DFT results

* barium thioaluminate (BaAl2S4) (P4/nbm, tetragonal), (100) slab, 15.3 Å film: HISS+SOC electron affinity 2.32 eV
* Sr2MnO3F (P4/nmm, tetragonal), (100) slab, 3.8 Å film: optB88-vdW (remark: not the ground state) electron affinity 3.23 eV
* sodium manganese trichloride (NaMnCl3) (R-3, rhombohedral), (10-11) slab, 5.4 Å film: GGA-PBEsol electron affinity 3.36 eV
* PbSnSSe (Cm, monoclinic), (010) slab, 6.3 Å film: HSE06 electron affinity 3.76 eV
* LiYS2 (I41/amd, tetragonal), (100) slab, 10.8 Å film: EV93 electron affinity 2.60 eV
* Al2BP2As (I-4m2, tetragonal), (100) slab, 3.6 Å film: HSE06@PBE electron affinity 3.12 eV
* SrCuBiS3 (P21/m, monoclinic), (010) slab, 5.9 Å film: PBEsol+D3(BJ) electron affinity 3.56 eV
* titanium(III) oxide (Ti2O3), (11-20) slab, about 8 Å thick: HSE06 (remark: doubtful) electron affinity 3.49 eV
* CsRbPtC2 (P3m1, trigonal), (11-20) slab, 8.2 Å film: GGA-PBEsol electron affinity 1.68 eV
* Zr2N2O (I4/mmm, tetragonal), (100) slab, 6.0 Å film: LDA electron affinity 2.72 eV
* Rb2CuTaSe4 (Fddd), (010) surface, 6.9 Å film: optB88-vdW electron affinity 2.63 eV
* Sn2GeSe3 (P3m1, trigonal), (11-20) slab, 4.1 Å film: HISS electron affinity 3.61 eV